Calculated properties

Formula  Space group  System  Theory  ΔHf [eV/atom]
BeS2O7  #113  -  r2SCAN+rVV10  -1.63
MgO2H2(O2)  P21/c  no spin  r2SCAN  -1.05
Bi2ZnTiO6  I4mm  -  r2SCAN+rVV10  -2.01
NdYOs3Si3  #129  without spin polarization  r2SCAN  -0.75
ZrOsGe  P-62m  -  r2SCAN  -0.69
BaReO3  #201  -  r2SCAN  -2.20
TaWB2  #59  -  PBE  -0.59
Rb2Cu3V2S8  C2  -  r2SCAN  -0.95
LiNb2Ir2Ga2  P-4m2  -  r2SCAN  -0.61
LiBaTaSe4  #23  -  r2SCANh  -1.49
K2PtC2  P-3m1  -  r2SCAN  -0.18
PrInN2  #33  -  PBEsol  -0.59